copper mercury tin sulfide Cu₂HgSnS₄ (space group I4̄2m) by r2SCAN => bulk modulus B0 71 GPa
lithium calcium nitride LiCaN (space group Pnma) by r2SCAN+rVV10 => bulk modulus B0 76 GPa
hafnium bismuth telluride Hf₄Bi₃Te (space group P4mm) by r2SCAN+rVV10 => bulk modulus B0 47 GPa
β-LiAsSe₂ by r2SCAN => bulk modulus B0 23 GPa
lead silicide PbSi₃ (space group P4̄m2) by r2SCAN+rVV10 => bulk modulus B0 71 GPa
Co6H (space group P-31m) by r2SCAN => bulk modulus B0 217 GPa
gallium aluminum oxide GaAlO₃ (space group Pna2₁) by r2SCAN => bulk modulus B0 210 GPa
Ca4RhZr3V8O32 (space group I-42m) by r2SCAN => bulk modulus B0 140 GPa
silver magnesium gallium selenide AgMgGaSe₃ (space group Cm) by r2SCAN => bulk modulus B0 53 GPa
Nd4Ni3Ga (space group Pmm2) by r2SCAN => bulk modulus B0 63 GPa
iron gallium silicide Fe₃GaSi₂ (space group P3̄m1) by r2SCAN => bulk modulus B0 252 GPa
ErCu3Ni4O12 (space group Im-3) by r2SCAN => bulk modulus B0 230 GPa
hafnium boride HfB₁₂ (space group Fm3̄m) by r2SCAN+rVV10 => bulk modulus B0 244 GPa
lithium titanium vanadium oxide Li₃Ti₂V₃O₁₀ (space group P1̄) by r2SCAN+U => bulk modulus B0 98 GPa
nickel iridium chloride NiIrCl₆ (space group P3̄1c) by r2SCAN+rVV10 => bulk modulus B0 28 GPa
Ta₂V₃Mn intermetallic (space group P6₃/mmc) by r2SCAN => bulk modulus B0 228 GPa